With rev-vdW-DF2, we obtain for CrRu3Al2 (Cmmm) a DOS near EF (about ±0.4 eV) of 0.650 states/eV per atom, a spin polarization P close to the Fermi level of 36.63 % and a highest spin magnetic moment among all atomic sites of 0.982 μ_B.

With BEEF-vdW, we obtain for Pb₃Cu₂In₂ (P2/m, #10) a DOS near EF (about ±0.4 eV) of 0.399 states/eV per atom.

Calculations on neutral zinc on the calcium site in CaZnSi (P6₃/mmc, #194) (supercell of 24 atoms) with HSEsol (remark: doubtful: the average over energy may be far from the value at the Fermi level itself, and can even change the other way) yield a DOS near EF (about ±0.4 eV) of 0.135 states/eV per atom.

Calculations on a substitutional oxygen impurity at the nitrogen site in La₆In₂N (Fm-3m, #225) (sublattice concentration 1/4) with DFT-HSE06 yield a DOS near EF (about ±0.4 eV) of 0.666 states/eV per atom.